Computed values

| formula | space group | system | method | substitution energy [eV] |
|---|---|---|---|---|
| monoclinic SnGa₄S₇ | Pc, No. 7 | P_S center (site 4 of 7), 1 out of 14 | r²SCAN | 2.1 |